Computed values

With r²SCAN, we obtain for VCoSi [Pnma, #62] a magnetic moment of 0.00 μ_B/atom.
Calculations on EuNb6Cl18 [R-3, #148] with r²SCAN+rVV10 yield a magnetic moment of 0.02 μ_B/atom.